DFT results

According to DFT (PBEsol), ScS (P63/mmc) has a K$_{0}$ of 109 GPa. At the r²SCAN+rVV10 level, Ca$_{5}$Al$_{2}$As$_{6}$ (No. 55) shows a K$_{0}$ of 57 GPa. According to DFT (r2SCAN), SrAl3 (P63/mmc) has a K$_{0}$ of 57 GPa. According to r²SCAN+rVV10, Zn3In3GaAs4Te3 (R3) has a K$_{0}$ of 57 GPa. At the DFT (r2SCAN) level, LaYMgTeSe$_{3}$ (No. 62) shows a K$_{0}$ of 39 GPa. At the DFT (r2SCAN) level, Lu$_{3}$HfN$_{4}$ (No. 166) shows a K$_{0}$ of 210 GPa. At the r²SCAN+rVV10 level, MgCdHfO4 (P4122) shows a K$_{0}$ of 147 GPa. At the DFT (r2SCAN) level, Ba$_{4}$CoTa$_{2}$NbO$_{12}$ (No. 166) shows a K$_{0}$ of 143 GPa. At the DFT (r2SCAN) level, OsPtAg (No. 166) shows a K$_{0}$ of 222 GPa. According to DFT (r2SCAN), SrIrZn (No. 63) has a K$_{0}$ of 87 GPa. According to DFT (r2SCAN), scheelite-type potassium perruthenate has a K$_{0}$ of 26 GPa. According to DFT (r2SCAN), PtHfO$_{4}$ (No. 65) has a K$_{0}$ of 243 GPa.